With mTASK, we obtain for SnZn3O in Pm-3m a density of states N(E) averaged over approximately E_F ± 0.2 eV of 0.256 states/eV per atom. With r2SCAN, we obtain for AgIn in I41/amd a density of states N(E) averaged over approximately E_F ± 0.2 eV of 0.326 states/eV per atom, a ⟨v_F⟩ of 11.69 10⁵ m/s, an orientationally averaged unscreened plasma frequency of 8.532 eV, a basal-plane Drude plasma energy ħω_p of 8.546 eV, a c-axis Drude plasma frequency of 8.505 eV and a (ρλ)_avg over directions of 8.961 10⁻¹⁶ Ω m². Calculations on NbPd in P4/mmm with LDA yield a density of states N(E) averaged over approximately E_F ± 0.2 eV of 0.739 states/eV per atom, a ⟨v_F⟩ of 5.520 10⁵ m/s, a Hill-averaged shear modulus G_H of 88.19 GPa, a modulus of elasticity (Hill average) of 234.7 GPa, an elastic constant C11 of 411.2 GPa and an elastic constant C12 of 108.9 GPa. With PBEsol, we obtain for TiW3 in P4/mmm a density of states N(E) averaged over approximately E_F ± 0.2 eV of 0.874 states/eV per atom, a ⟨v_F⟩ of 5.081 10⁵ m/s, a Hill-averaged shear modulus G_H of 86.26 GPa, a modulus of elasticity (Hill average) of 233.6 GPa, an elastic constant C11 of 372.8 GPa and an elastic constant C12 of 214.5 GPa.